When Y$_{2}$O$_{3}$ (Ia-3) (bixbyite-type, [100] tensile loading, all other stress components relaxed) is calculated with r2SCAN meta-GGA (remark: past the first instability in r2SCAN), the bond distance r_Y–O (bond with the largest elongation, ε$_{tensile}$ = 20%) is 2.446 Å, the bond distance r_Y–O (bond with the largest elongation, ε$_{tensile}$ = 20.6%) is 2.515 Å, the bond distance r_Y–O (bond with the largest elongation, ε$_{tensile}$ = 21.2%) is 2.548 Å, the bond distance r_Y–O (bond with the largest elongation, ε$_{tensile}$ = 22.5%) is 2.722 Å, the bond distance r_Y–O (bond with the largest elongation, ε$_{tensile}$ = 23.1%) is 2.796 Å and the bond distance r_Y–O (bond with the largest elongation, ε$_{tensile}$ = 23.8%) is 2.873 Å.